DFT results

gas-phase ion-pair formation e⁻ + Ir(EtCp)2 → Ir(EtCp)⁺ + EtCp⁻ + e⁻ by B2GP-PLYP-D3(BJ)//ωB97X-D3(BJ) (remark: not checked against measurements) => thermodynamic threshold energy at 0 K 9.36 eV
gas-phase dissociative electron attachment e⁻ + AuMe(C2H4) → Au(C2H4)⁻ (as loosely held pieces) + CH3 by ωB97M-V//ωB97X-D3(BJ) (remark: not checked against measurements; unsure, as CCSD(T) disagrees) => thermodynamic threshold energy at 0 K 1.68 eV